Simulation summary

crystal & symmetry & case & method & result \\
\hline
Ti5In4Ga & P4/mmm & +3% uniaxial strain along [110] & PET-OMat-S (machine-learned potential) & strain-induced change in total energy 4.981 meV atom⁻¹; uniaxial stress (+ tensile, − compressive) 2.908 GPa \\
orthorhombic ordered Cd0.5Hg0.5S & Pna2_1 & biaxially strained by +1.5% in the (001) plane & PET-OMat-S (machine-learned potential) & strain-induced change in total energy 3.207 meV atom⁻¹; direction-averaged in-plane stress σip (positive for tension) 1.281 GPa \\
monoclinic ordered Ba0.5Sr0.5Bi2O6 & C2/m & biaxially strained by -1.6% in the (001) plane & PET-OMat-S (machine-learned potential) & strain-induced change in total energy 2.647 meV atom⁻¹; direction-averaged in-plane stress σip (positive for tension) -1.502 GPa \\
cubic Bi2Ge2O7 & Fd-3m & +2.4% uniaxial strain parallel to [001] & PET-OMAD-S+D3(BJ) (machine-learned potential) & strain-induced change in total energy 4.438 meV atom⁻¹; uniaxial stress (+ tensile, − compressive) 5.045 GPa \\